the (11-20) α-molybdenum diboride surface (space group P6/mmm, No. 191) (6.0 Å slab) was studied in r2SCAN+SOC, where its density of states within about 0.2 eV of the Fermi level equals 0.515 states/eV per atom.